First-principles data

* PdSiSeS₂ in C2/m, 300 K: r2SCAN+rVV10 lattice thermal conductivity 14 W/(m K), isotopically pure lattice thermal conductivity 14 W/(m K), lattice thermal conductivity in 100 nm grains 8.0 W/(m K), lattice thermal diffusivity 8.2 mm²/s, isochoric heat capacity 1.66 MJ/(m³ K), heat capacity weighted anharmonic linewidth percent of frequency 0.64
* Ni₂PdO₄ in Cmmm, 600 K: r2SCAN+U lattice thermal conductivity 8.0 W/(m K), isotopically pure lattice thermal conductivity 8.1 W/(m K), lattice thermal conductivity in 100 nm grains 5.6 W/(m K), lattice thermal diffusivity 2.2 mm²/s, isochoric heat capacity 3.61 MJ/(m³ K), heat capacity weighted anharmonic linewidth percent of frequency 4.0
* CaMgSi in Pnma, 600 K: r²SCAN lattice thermal conductivity (a) 2.9 W/(m K), lattice thermal conductivity (b) 2.9 W/(m K), lattice thermal conductivity (c) 2.7 W/(m K)
* GaAl₂N₃ in Cc, 600 K: r²SCAN lattice thermal conductivity (a) 41 W/(m K), lattice thermal conductivity (b) 33 W/(m K), lattice thermal conductivity (c) 41 W/(m K)
* Ho₂Te₄O₁₁ in C2/c, 600 K: r²SCAN lattice thermal conductivity (a) 1.9 W/(m K), lattice thermal conductivity (b) 1.5 W/(m K), lattice thermal conductivity (c) 1.5 W/(m K)
* Ba2MgGa2P4 in C2/m, at 300 K: r²SCAN lattice thermal conductivity 1.8 W/(m K), isotopically pure lattice thermal conductivity 1.8 W/(m K), lattice thermal conductivity in 100 nm grains 1.3 W/(m K), lattice thermal diffusivity 1.1 mm²/s, isochoric heat capacity 1.62 MJ/(m³ K), heat capacity weighted anharmonic linewidth percent of frequency 4.3
* NaBa3BiO6 in R-3c, at 600 K: r²SCAN lattice thermal conductivity (a) 1.7 W/(m K), lattice thermal conductivity (b) 1.7 W/(m K), lattice thermal conductivity (c) 1.8 W/(m K)
* 2H-LiNbS₂, 600 K: r²SCAN lattice thermal conductivity (a) 8.6 W/(m K), lattice thermal conductivity (b) 8.6 W/(m K), lattice thermal conductivity (c) 1.3 W/(m K)
* ordered TiGe₀.₂₅Si₁.₇₅ in P-1, 600 K: r²SCAN (remark: metallic, and in good metals electrons carry most of the heat; by PBEsol, their part is 39 W/(m K) at 300 K; the lattice part leaves out scattering by electrons, so may be too high) lattice thermal conductivity 7.7 W/(m K), isotopically pure lattice thermal conductivity 8.0 W/(m K), lattice thermal conductivity in 100 nm grains 6.0 W/(m K), lattice thermal diffusivity 2.8 mm²/s, isochoric heat capacity 2.76 MJ/(m³ K), heat capacity weighted anharmonic linewidth percent of frequency 1.1
* MoSiP₃O₁₁ in R-3c, 300 K: r2SCAN+U lattice thermal conductivity 4.2 W/(m K), isotopically pure lattice thermal conductivity 4.2 W/(m K), lattice thermal conductivity in 100 nm grains 2.8 W/(m K), lattice thermal diffusivity 2.1 mm²/s, isochoric heat capacity 1.95 MJ/(m³ K), heat capacity weighted anharmonic linewidth percent of frequency 1.5
* ZrSeS in P21/m, at 300 K: r2SCAN+rVV10 lattice thermal conductivity (a) 11 W/(m K), lattice thermal conductivity (b) 11 W/(m K), lattice thermal conductivity (c) 2.3 W/(m K)
* ordered SrTe₀.₈Se₀.₂ in I4/mmm, 300 K: r2SCAN+rVV10 lattice thermal conductivity (a) 7.2 W/(m K), lattice thermal conductivity (b) 7.2 W/(m K), lattice thermal conductivity (c) 4.7 W/(m K)
* ordered Hf₀.₅Zr₀.₅O₂ in P-1, 300 K: r²SCAN lattice thermal conductivity 10 W/(m K), isotopically pure lattice thermal conductivity 10 W/(m K), lattice thermal conductivity in 100 nm grains 6.8 W/(m K), lattice thermal diffusivity 3.7 mm²/s, isochoric heat capacity 2.68 MJ/(m³ K), heat capacity weighted anharmonic linewidth percent of frequency 1.5
* ZnBeSe2 in P3m1, at 300 K: r²SCAN lattice thermal conductivity (a) 24 W/(m K), lattice thermal conductivity (b) 24 W/(m K), lattice thermal conductivity (c) 18 W/(m K)
* ilmenite-type MgGeO₃, 300 K: r²SCAN lattice thermal conductivity 17 W/(m K), isotopically pure lattice thermal conductivity 17 W/(m K), lattice thermal conductivity in 100 nm grains 9.5 W/(m K), lattice thermal diffusivity 5.6 mm²/s, isochoric heat capacity 3.01 MJ/(m³ K), heat capacity weighted anharmonic linewidth percent of frequency 1.2
* Mg₂TiSiN₄ in Pmn2₁, 600 K: r²SCAN lattice thermal conductivity 22 W/(m K), isotopically pure lattice thermal conductivity 22 W/(m K), lattice thermal conductivity in 100 nm grains 13 W/(m K), lattice thermal diffusivity 6.8 mm²/s, isochoric heat capacity 3.20 MJ/(m³ K), heat capacity weighted anharmonic linewidth percent of frequency 1.1
* RhNbO₄ in P2/c, 300 K: r²SCAN lattice thermal conductivity 14 W/(m K), isotopically pure lattice thermal conductivity 14 W/(m K), lattice thermal conductivity in 100 nm grains 8.4 W/(m K), lattice thermal diffusivity 5.2 mm²/s, isochoric heat capacity 2.78 MJ/(m³ K), heat capacity weighted anharmonic linewidth percent of frequency 1.4
* 6H-Ba₃ZnSb₂O₉, 600 K: r²SCAN lattice thermal conductivity 1.2 W/(m K), isotopically pure lattice thermal conductivity 1.2 W/(m K), lattice thermal conductivity in 100 nm grains 1.2 W/(m K), lattice thermal diffusivity 0.45 mm²/s, isochoric heat capacity 2.71 MJ/(m³ K), heat capacity weighted anharmonic linewidth percent of frequency 8.0
* Rb₂TeSe₂ in Cmc2₁, 300 K: r2SCAN+rVV10 lattice thermal conductivity 0.65 W/(m K), isotopically pure lattice thermal conductivity 0.65 W/(m K), lattice thermal conductivity in 100 nm grains 0.56 W/(m K), lattice thermal diffusivity 0.55 mm²/s, isochoric heat capacity 1.18 MJ/(m³ K), heat capacity weighted anharmonic linewidth percent of frequency 3.6
* theta-Al₂O₃ in C2/m, 300 K: r²SCAN lattice thermal conductivity 38 W/(m K), isotopically pure lattice thermal conductivity 38 W/(m K), lattice thermal conductivity in 100 nm grains 22 W/(m K), lattice thermal diffusivity 14 mm²/s, isochoric heat capacity 2.81 MJ/(m³ K), heat capacity weighted anharmonic linewidth percent of frequency 0.70 [observed: Al2O3 (phase not stated): thermal conductivity = 30 W/(m K) (298 K, bulk)]
* BaSrZnP₂ in Cmc2₁, 300 K: r2SCAN+rVV10 lattice thermal conductivity 1.6 W/(m K), isotopically pure lattice thermal conductivity 1.7 W/(m K), lattice thermal conductivity in 100 nm grains 1.2 W/(m K), lattice thermal diffusivity 1.1 mm²/s, isochoric heat capacity 1.48 MJ/(m³ K), heat capacity weighted anharmonic linewidth percent of frequency 3.0
* farringtonite Mg3(PO4)2 in P21/c, at 300 K: r²SCAN lattice thermal conductivity 7.6 W/(m K), isotopically pure lattice thermal conductivity 7.7 W/(m K), lattice thermal conductivity in 100 nm grains 5.5 W/(m K), lattice thermal diffusivity 3.5 mm²/s, isochoric heat capacity 2.19 MJ/(m³ K), heat capacity weighted anharmonic linewidth percent of frequency 1.5
* HfTiO4 in P2/c, at 600 K: r²SCAN lattice thermal conductivity (a) 3.0 W/(m K), lattice thermal conductivity (b) 2.3 W/(m K), lattice thermal conductivity (c) 3.4 W/(m K)
* SnP₂N₄ in Cmm2, 300 K: r²SCAN lattice thermal conductivity (a) 13 W/(m K), lattice thermal conductivity (b) 12 W/(m K), lattice thermal conductivity (c) 14 W/(m K)